DFT results

[r2SCANh] Mn2GaSbO6 in R3: theoretical band gap = 2.5 eV
[DD-r2SCANH with spin-orbit coupling] CuMg14AlO16 in Pmmm: theoretical band gap = 4.5 eV
[DD-r2SCANH] Sm11Y5O24 in P1 (remark: 4f levels left out): theoretical band gap = 6.4 eV
[hybrid DFT (HSE06)] TlCu2Te3 in Cc: theoretical band gap = 0.0 eV
[DD-RSH-CAM with spin-orbit coupling] SbB15Se16 in Cm: theoretical band gap = 1.4 eV
[r2SCAN+rVV10] Ti3NiZn2 in P4/mmm: theoretical band gap = 0.0 eV
[hybrid DFT (HSE06)] ordered MgGe0.5Si0.5N2 in Pmn2_1: theoretical band gap = 4.0 eV
[hybrid DFT (HSE06)] Rb3AlO3 in C2/m: theoretical band gap = 4.3 eV
[G0W0 with spin-orbit coupling] LiGa(PO4)F in P-1: theoretical band gap = 8.4 eV
[G0W0 with spin-orbit coupling] Ag2HgSnSe2S2 in C2: theoretical band gap = 0.5 eV
[hybrid DFT (HSE06)] Li7CuMg48Sc8O64 in I4/mmm: theoretical band gap = 3.7 eV
[evGW0] PbMg7Hg4Zn4S16 in I-4: theoretical band gap = 2.0 eV